Calculated properties

a-Si3N4 slab terminated by NH2 (4.3 nm⁻²) and NH (4.3 nm⁻²), methoxo(methyl)bis(methylcyclopentadienyl)hafnium adsorbed, 1.16 nm² of surface per supercell by r2SCAN+rVV10 (remark: one patch of a glass that a learned potential made; the slab has a lower form) → shortest oxygen–hydrogen distance, from the molecule to the surface 2.02 Å, net Bader charge on the adsorbed molecule 0.00 e
TiN(111) covered by a complete O layer continuing the N sublattice, with H on one third of the O atoms, Mo(CO)6 adsorbed, 0.93 nm² of surface per supercell by r2SCAN+rVV10 → shortest oxygen–hydrogen distance, from the molecule to the surface 1.97 Å, net Bader charge on the adsorbed molecule 0.01 e
non-crystalline SiO2 with 4.1 surface OH groups per square nanometer, H2O adsorbed on a full inhibitor layer of ethanol (bound by EtOH + OH* → C2H5O* + H2O; 3.4 per nm²), 1.45 nm² of surface per supercell by r2SCAN+rVV10 (remark: one patch of a glass that a learned potential made; the slab has a lower form) → shortest oxygen–hydrogen distance, from the molecule to the surface 1.69 Å, shortest hydrogen–oxygen distance, from the molecule to the surface 1.85 Å, net Bader charge on the adsorbed molecule 0.00 e
non-crystalline Ta2O5 with 4.7 surface OH groups per square nanometer, tricarbonyl(cycloheptatriene)molybdenum adsorbed, 1.27 nm² of surface per supercell by r2SCAN+rVV10 (remark: one patch of a glass that a learned potential made; the slab has a lower form) → shortest oxygen–hydrogen distance, from the molecule to the surface 1.95 Å, net Bader charge on the adsorbed molecule 0.03 e
amorphous MoO3 slab with a surface OH density of 4.1 per nm², modeling the native oxide on molybdenum, tricarbonyl(2,3-dimethylbutadiene)ruthenium adsorbed, 1.46 nm² of surface per supercell by r2SCAN+rVV10 (remark: an electron probably moves on adsorption; one patch of a glass that a learned potential made) → shortest oxygen–hydrogen distance, from the molecule to the surface 1.97 Å, net Bader charge on the adsorbed molecule 0.14 e
non-crystalline HfO2 with 6.7 surface OH groups per square nanometer, methoxo(methyl)bis(methylcyclopentadienyl)hafnium adsorbed, 1.19 nm² of surface per supercell by r2SCAN+rVV10 (remark: one patch of a glass that a learned potential made) → shortest oxygen–hydrogen distance, from the molecule to the surface 1.69 Å, maximum adsorption-induced Hf–O bond stretching in the molecule 3 %, net Bader charge on the adsorbed molecule 0.03 e
amorphous RuO2 film on Ru(0001) bearing 3.8 OH/nm² (model of the native oxide on Ru), tricarbonyl(trimethylenemethane)ruthenium adsorbed on a full inhibitor layer of bis(dimethylamino)dimethylsilane (bound by SiMe2(NMe2)2 + H* → SiC4H12N* + C2H7N; 1.9 per nm²), less one molecule per cell,, 1.57 nm² of surface per supercell by r2SCAN+rVV10 (remark: one patch of a glass that a learned potential made) → shortest oxygen–hydrogen distance, from the molecule to the surface 2.22 Å, height of the precursor Ru atom above the topmost heavy atom of the undisturbed layer 0.7 Å, net Bader charge on the adsorbed molecule -0.01 e
Cu2O(100) with 5.6 bridging OH per nm² (a model of copper's native oxide), tricarbonyl(trimethylenemethane)ruthenium adsorbed on a full inhibitor layer of (dimethylamino)trimethylsilane (bound by SiMe3(NMe2) + H* → SiC3H9* + C2H7N; 2.8 per nm²), less one molecule per cell,, 1.43 nm² cell by r2SCAN+rVV10 → shortest oxygen–hydrogen distance, from the molecule to the surface 2.13 Å, height of the precursor Ru atom above the topmost heavy atom of the undisturbed layer 0.8 Å, net Bader charge on the adsorbed molecule -0.01 e
amorphous InGaZnO4 with 6.9 OH per nm², tricarbonyl(trimethylenemethane)ruthenium adsorbed on a full inhibitor layer of (dimethylamino)trimethylsilane (bound by SiMe3(NMe2) + H* → SiC3H9* + C2H7N; 3.4 per nm²), less one molecule per cell,, 1.16 nm² cell by r2SCAN+rVV10 (remark: one patch of a glass that a learned potential made; the slab has a lower form) → shortest oxygen–hydrogen distance, from the molecule to the surface 2.30 Å, height of the precursor Ru atom above the topmost heavy atom of the undisturbed layer 1.6 Å, net Bader charge on the adsorbed molecule -0.02 e
non-crystalline Al2O3 with 7.2 surface OH groups per square nanometer, MoO2Cl2 adsorbed on a full inhibitor layer of ethanethiol (bound by EtSH + OH* → C2H5S* + H2O; 4.5 per nm²), less one molecule per cell,, 1.11 nm² of surface per supercell by r2SCAN+rVV10 (remark: one patch of a glass that a learned potential made; the slab has a lower form) → shortest oxygen–hydrogen distance, from the molecule to the surface 2.04 Å, shortest chlorine–hydrogen distance, from the molecule to the surface 2.38 Å, shortest molybdenum–oxygen distance, from the molecule to the surface 2.19 Å, height of the precursor Mo atom above the topmost heavy atom of the undisturbed layer 0.0 Å, net Bader charge on the adsorbed molecule -0.13 e
non-crystalline TiO2 with 4.1 surface OH groups per square nanometer, H2O adsorbed on a full inhibitor layer of butylphosphonic acid (bound by BuPO3H2 + OH* → PC4H10O3* + H2O; 3.4 per nm²), 1.46 nm² of surface per supercell by r2SCAN+rVV10 (remark: one patch of a glass that a learned potential made) → shortest oxygen–hydrogen distance, from the molecule to the surface 1.60 Å, shortest hydrogen–oxygen distance, from the molecule to the surface 1.95 Å, net Bader charge on the adsorbed molecule 0.02 e
NH2/OH/NH-terminated amorphous Si2N2O (1.7, 3.4 and 3.4 groups/nm², respectively), MoO2Cl2 adsorbed on a full inhibitor layer of (dimethylamino)trimethylsilane (bound by SiMe3(NMe2) + H* → SiC3H9* + C2H7N; 2.5 per nm²), less one molecule per cell,, 1.18 nm² of surface per supercell by r2SCAN+rVV10 (remark: one patch of a glass that a learned potential made; the slab has a lower form) → shortest oxygen–hydrogen distance, from the molecule to the surface 2.12 Å, shortest molybdenum–oxygen distance, from the molecule to the surface 2.48 Å, shortest molybdenum–nitrogen distance, from the molecule to the surface 2.28 Å, height of the precursor Mo atom above the topmost heavy atom of the undisturbed layer -2.1 Å, net Bader charge on the adsorbed molecule -0.26 e